Calculated properties

At the N12 level, Pt$_{5}$SSe$_{4}$Te$_{5}$ (No. 156) shows a density of states N(E) averaged over approximately E$_{F}$ ± 0.4 eV of 0.395 states/eV per atom. At the DFT-HSE06 level, C$_{2}$Hf$_{2}$NTa (No. 44) shows an average volume per atom of 11.7 A^3/atom. According to DFT-PBEsol, CuGe$_{4}$ (No. 152) (remark: without LO-TO splitting) has a maximum zone-center phonon frequency (no LO-TO splitting) of 199 1/cm. At the DFT-HSE06 level, Al$_{2}$Ga$_{2}$NP$_{3}$ (No. 8) shows an average volume per atom of 17.5 A^3/atom. At the rVV10 level, C$_{5}$H$_{9}$I$_{4}$Hg$_{2}$NO$_{2}$ (No. 1) shows a Debye temperature (elastic) of 134.2 K. According to DFT-HSE06, AgKO$_{2}$ (No. 47) (biaxially strained by -2% in the (001) plane) has an average volume per atom of 15.6 A^3/atom. According to WC, AsCdCuGe$_{2}$P$_{3}$ (No. 1) (remark: doubtful: it includes the strain energy of another functional's geometry) has a formation energy from the elements of -0.03 eV atom⁻¹. According to DFT-PBEsol, AsK$_{3}$P$_{2}$ (No. 15) (uniaxial strain ∥ [100]: +0.8%) has a theoretical bandgap energy of 0.58 eV.